crystal	symmetry	system	measured	functional	result
monoclinic BaScTe3	C2/m, No. 12	-	-	PBEsol	bulk modulus K 28 GPa
orthorhombic Sr2AuSi	Amm2, No. 38	-	-	r2SCAN	dimensionless electron–phonon coupling λel-ph 0.304; mean free path le of conduction electrons at 300 K 6.861 nm
orthorhombic InGa2P3	C222_1, No. 20	at the lattice parameters of InGa2As3	-	PBEsol	calculated band gap 0.5 eV
tetragonal Ce2NBi	P4/nmm, No. 129	-	-	PBEsol	calculated band gap 0.0 eV
orthorhombic TiAgB	Cmcm, No. 63	biaxially strained by +1.2% in the (100) plane	-	PBEsol	D(E) averaged from about 0.2 eV below to about 0.2 eV above EF 0.422 states/eV per atom; ΔE vs. the undeformed cell 2.804 meV/atom; half-trace of the in-plane stress tensor (compression negative) 2.957 GPa
zinc-blende aluminum antimonide	-	-	smallest direct gap = 2.22 eV (300 K, optical)	N12-SX	calculated minimum direct band gap 2.418 eV
cubic KPN2	Fd-3m, No. 227	-	-	MACE-MPA-0 (machine-learned potential)	E_f -0.5 eV/atom
trigonal InAlWO6	P-31c, No. 163	biaxially strained by +1% in the (0001) plane	-	r²SCAN+D3(BJ)-ATM	ΔE vs. the undeformed cell 2.686 meV/atom; half-trace of the in-plane stress tensor (compression negative) 3.912 GPa
tetragonal TaVTi4Ga2	I4/mmm, No. 139	-	-	r2SCAN	density ρ 7.266 g cm⁻³; average nearest-neighbour interatomic distance 2.788 Å; a-axis length 5.890 Å; unit-cell parameter c 7.414 Å; mean bond length between the Ti site and its 14 nearest neighbours 2.964 Å
CaRh2Ge2	I4/mmm	-	-	HSE06	calculated band gap 0.0 eV
tetragonal Be2SnSiP4	I-4, No. 82	-	-	r2SCAN	a-axis length 5.262 Å; unit-cell parameter c 10.54 Å; density ρ 3.286 g cm⁻³; average nearest-neighbour interatomic distance 2.230 Å; minimum first-shell coordination distance d_min of P 2.173 Å; maximum first-shell P–neighbour separation r_max 2.488 Å
monoclinic Ca2LaNbO6	C2/m, No. 12	-	-	PBEsol	lowest optical phonon frequency at Γ (imaginary shown as negative) -55.42 1/cm; mean electronic dielectric constant ε∞ 4.750; orientationally averaged refractive index in the long-wavelength limit 2.179
hexagonal Sc4InGeC2	P-6m2, No. 187	-	-	HSE06	atomic volume 18 Å^3/atom
monoclinic Cu2HgGeSTe2Se	Cm, No. 8	-	-	r2SCAN	E_f -0.2 eV/atom
AlB2-type TaB2	P6/mmm	-	-	PBEsol	D(E) averaged from about 0.4 eV below to about 0.4 eV above EF 0.327 states/eV per atom
tetragonal Sc3Ni2Zn	P4/mmm, No. 123	-	-	optB88-vdW	atomic volume 17 Å^3/atom